Simulation summary

Compound; Space group; Functional; Remark; Direct absorption onset at α = 1 μm⁻¹ [eV]; Theoretical energy difference ΔE (absorption onset minus band gap) [eV]; Direct absorption onset at α = 10 μm⁻¹ [eV]; Optical absorption coefficient for vertical transitions at a wavelength of 589 nm [per μm]; Ideal solar cell efficiency η (thickness L = 0.5 μm, direct absorption) [%]
TbDyAg2O4; P-3m1; r²SCAN shifted to the HSE06 gap; 4f levels left out; 4.64; 0.86; 4.71; 0.00; 0.0
O6 V1 Y3; No. 148; r²SCAN+U shifted to the HSE06 gap; -; 3.20; 0.11; 5.80; 0.00; 1.6
Fe(CF3SO3)2·6H2O; No. 2; r²SCAN+U+rVV10 shifted to the HSE06 gap; -; 7.23; 2.78; 8.15; 0.00; 0.0
F1 O12 Se4 Y3; No. 173; r²SCAN shifted to the HSE06 gap; -; 6.23; 0.02; 6.30; 0.00; 0.0
CsGaO2; Cmce; r²SCAN shifted to the HSE06 gap; -; 5.00; 0.24; 5.76; 0.00; 0.0
Kurrol's salt KPO3; -; r²SCAN shifted to the HSE06 gap; -; 8.02; 1.01; 8.93; 0.00; 0.0
Br4 In1 K1 Mn1; No. 11; r²SCAN+U+rVV10 shifted to the HSE06 gap; -; 4.14; 0.14; 4.31; 0.00; 0.0
Ge2 H4 Ni3 O9; No. 157; r²SCAN+U+rVV10 shifted to the HSE06 gap; -; 4.40; 1.25; 5.87; 0.00; 0.7
C4 N5 Rb1; No. 14; r²SCAN shifted to the HSE06 gap; -; 5.03; 0.04; 5.08; 0.00; 0.0
Fe1 H6 Li3 Na1; No. 166; r²SCAN shifted to the HSE06 gap; -; 4.06; 0.37; 5.19; 0.00; 0.0
C15H17ClO; P21; r²SCAN+rVV10 shifted to the HSE06 gap; -; 3.77; 0.00; 3.81; 0.00; 0.3
β-CaSiO3; No. 2; r²SCAN shifted to the HSE06 gap; -; 7.23; 0.56; 8.18; 0.00; 0.0
NaEuAs2O7; C2; r²SCAN shifted to the HSE06 gap; -; 3.85; 0.00; 4.02; 0.00; 0.2
C12H17NO4S; P21; r²SCAN+rVV10 shifted to the HSE06 gap; -; 5.28; 0.07; 5.91; 0.00; 0.0
Ba5 O1 Se4; No. 79; r²SCAN+rVV10 shifted to the HSE06 gap; -; 3.11; 0.19; 3.42; 0.00; 3.1
C5H6Br2N2O2; No. 62; r²SCAN+rVV10 shifted to the HSE06 gap; -; 5.00; 0.71; 5.13; 0.00; 0.0
Br2 Cs2 F2 Pb1; No. 139; r²SCAN shifted to the HSE06 gap with spin–orbit coupling; -; 3.34; 0.00; 4.36; 0.00; 2.0
Cs3Tl2InCl6; C2/m; r²SCAN+rVV10 shifted to the HSE06 gap; -; 4.15; 0.42; 4.72; 0.00; 0.1
Br2 Cs3 F1; No. 63; r²SCAN+rVV10 shifted to the HSE06 gap; -; 5.49; 0.42; 6.55; 0.00; 0.0
O7 P2 Zr1; No. 58; r²SCAN shifted to the HSE06 gap; -; 6.52; 0.45; 6.67; 0.00; 0.0
Cu2 Mg1 O8 V2; No. 14; r²SCAN shifted to the HSE06 gap; -; 3.43; 0.04; 3.73; 0.00; 1.5
ordered LiI0.5Br0.5; No. 156; r²SCAN shifted to the HSE06 gap with spin–orbit coupling; -; 5.16; 0.32; 6.40; 0.00; 0.0
21R-SiC; -; r²SCAN shifted to the HSE06 gap; -; 4.38; 1.65; 5.72; 0.00; 0.0
Br5 F1 Rb2 U1; No. 8; r²SCAN+U shifted to the HSE06 gap; -; 3.36; 0.13; 5.22; 0.00; 0.8